Computed values

cubic spinel cobalt ferrite by r²SCAN (remark: doubtful) => density of states within about 0.4 eV of the Fermi level 0.402 states/eV per atom
ordered Hf0.5Ti0.5Mo0.5W0.5O4 (Pmmm), (100) plane strained biaxially by +2%, remaining dimensions unchanged by PBE (remark: doubtful: the average over energy may be far from the value at the Fermi level itself, and can even change the other way) => density of states within about 0.4 eV of the Fermi level 0.482 states/eV per atom
Sr3Ru2O5Br2 (I4/mmm), biaxial ε∥ = +1.5%, (001) plane by r²SCAN => density of states within about 0.4 eV of the Fermi level 0.548 states/eV per atom
WCu5 (P6322), sheared by +5.4% between the [1-100] and [11-20] axes by r²SCAN => density of states within about 0.4 eV of the Fermi level 0.615 states/eV per atom, energy relative to the unstrained cell 6.601 meV/atom, shear stress 3.071 GPa